compound  symmetry  theory  onset of strong absorption (10 per μm) [eV]  reflectance at 589 nm [%]  refractive index at 589 nm  extinction coefficient at 589 nm  refractive index at 193 nm  extinction coefficient at 193 nm
stannite Cu2CdSnS4  I-42m  DFT-r2SCAN  1.581  23.33  2.596  0.782  2.197  1.841
Ag₂Co₂TeO₆  C2/m, no. 12  EV93  3.248  15.96  2.309  0.201  1.659  1.228
SrSe₃  P4̄2₁m, no. 113  DFT-PBEsol  1.754  42.23  4.495  0.964  1.604  1.976
BaIn₂O₄  P2₁/m, no. 11  DSH  5.707  8.809  1.844  0.000  2.205  0.300